DFT (PBEsol) run on AgBaBi [P63/mmc, #194], +3% biaxial strain in the (11-20) plane, other dimensions held finished: calculated E_gap = 0.0 eV
DFT (r2SCAN) run on Ge4SeTe3 [Pm], +0.8% uniaxial strain along [100] finished: calculated E_gap = 0.3 eV
hybrid DFT (HSE06) run on LiNaSe2Zn [P3m1, #156] finished: ΔEf = -1.1 eV per atom
DFT (r2SCAN) run on 2H-CuO2Y [P63/mmc, #194], -3% biaxial strain in the (0001) plane finished: median optical excitation energy = 6.944 eV, strain-induced change in total energy = 18.61 meV per atom, half-trace of the in-plane stress tensor (compression negative) = -6.487 GPa
DFT (r2SCAN) run on HfLu2O6Sr [R-3, #148], +2% biaxial strain in the (0001) plane finished: conduction-band effective mass = 0.46 m_e
GLLB-SC run on CN4Si2 [Aea2, #41], -4.5% biaxial strain in the (010) plane finished: conduction-band effective mass = 0.92 m_e
Stillinger-Weber (force field) run on Hg3S2Se4Zn3 [Cm, #8] finished: lowest optical-branch frequency at the BZ center (negative for an imaginary mode) = 50.11 cm-1
AM05+U run on ErIr4Mg [F-43m, #216] finished: density of states N(E) averaged over approximately EF ± 0.2 eV = 0.891 states/eV per atom, spin polarization near the Fermi level = 1.21 %, largest local spin magnetic moment μ_spin = 2.971 Bohr magnetons